1. Mg3Y3Au2Ag (P-62m): HSE06 calculated band gap 0.00 eV
2. Ga4Al4AsPSb6 (Cm): r²SCAN calculated band gap 0.00 eV